Computed values

With r2SCAN, we obtain for intermetallic VFe in P2_1/m (remark: not the ground state; doubtful) an average of the 12 shortest interatomic distances from the Fe site of 2.643 Å.